Simulation summary

Formula	Space group	Method	E_f [eV per atom]
copper germanide (CuGe3)	P-3m1, no. 164	r2SCAN meta-GGA	0.03
strontium yttrium bismuth selenide (Sr2YBiSe5)	P-1, no. 2	r2SCAN meta-GGA	-1.77